PBE gives K6Te5 in C2/m a volumetric mass density of 3.08 g/cm3, an energy relative to competing phases of 38 meV atom⁻¹ and a cohesive energy per atom of 2.43 eV per atom.

r2SCAN gives tetragonal CaRbN in P4/nmm a volumetric mass density of 3.51 g/cm3 and a cohesive energy per atom of 2.86 eV per atom.

r2SCAN predicts that CsMn3CuAs3 in Pmm2 has a volumetric mass density of 5.34 g/cm3, a cohesive energy per atom of 3.33 eV per atom and a Fermi-level density of states of 0.282 per eV per atom.

r2SCAN+rVV10 gives orthorhombic Li<sub>2</sub>WO<sub>4</sub>·H<sub>2</sub>O in Pna2<sub>1</sub> a volumetric mass density of 3.74 g/cm3, an energy relative to competing phases of 44 meV atom⁻¹ and a cohesive energy per atom of 5.03 eV per atom.

r2SCAN predicts that cubic ZnMg<sub>3</sub>S<sub>4</sub> in P-43m has a volumetric mass density of 2.53 g/cm3, an energy relative to competing phases of 35 meV atom⁻¹ and a cohesive energy per atom of 3.77 eV per atom.

r2SCAN predicts that orthorhombic ReLa<sub>2</sub>N<sub>3</sub> in Immm has a volumetric mass density of 8.90 g/cm3 and a Fermi-level density of states of 0.54 per eV per atom.

r2SCAN gives orthorhombic Nb<sub>2</sub>Ti<sub>5</sub>B<sub>12</sub> in Immm a volumetric mass density of 5.30 g/cm3, an energy relative to competing phases of 12 meV atom⁻¹, a cohesive energy per atom of 6.87 eV per atom and a Fermi-level density of states of 0.15 per eV per atom.

r2SCAN predicts that tetragonal manganese(III) oxide in I4/m has a volumetric mass density of 4.30 g/cm3, an energy relative to competing phases of 161 meV atom⁻¹ and a cohesive energy per atom of 4.91 eV per atom. In the lab, Mn2O3 (bixbyite, Tl2O3 type, Ia-3) shows a density of 5.032 g/cm³ (298 K, X-ray density). In the lab, Mn2O3 (phase not stated) shows a cohesive energy of 2267.9 kJ/mol (298 K).

rev-vdW-DF2 predicts that tetradymite-type Sb<sub>2</sub>Te<sub>2</sub>Se has a volumetric mass density of 6.21 g/cm3, an energy relative to competing phases of -16 meV atom⁻¹ and a Fermi-level density of states of 0.00 per eV per atom.

r2SCAN predicts that rhombohedral NbTiN<sub>2</sub> in R3m has a volumetric mass density of 6.87 g/cm3, an energy relative to competing phases of 80 meV atom⁻¹, a cohesive energy per atom of 6.73 eV per atom and a Fermi-level density of states of 0.44 per eV per atom.

r2SCAN gives CuMoO4 in I41/a a volumetric mass density of 5.41 g/cm3, an energy relative to competing phases of 124 meV atom⁻¹ and a cohesive energy per atom of 5.01 eV per atom.

r2SCAN+U gives triclinic Ta<sub>2</sub>Mn<sub>2</sub>O<sub>9</sub> in P1 a volumetric mass density of 7.13 g/cm3 and an energy relative to competing phases of 33 meV atom⁻¹.